* tetragonal LiBe2GaTe4 [I-42m]: r²SCAN net moment 0.00 μB per atom
* rhombohedral BiSc4Te3 [R-3m]: r²SCAN net moment 0.00 μB per atom
* stannite Cu2CdGeTe4: r²SCAN (remark: without spin-orbit coupling) calculated band gap 0.16 eV
* orthorhombic Li2SiS3 [Cmc21]: r2SCAN+rVV10 lattice thermal conductivity in its best direction at 300 K by the Boltzmann equation in r2SCAN 7.04 W/(m K)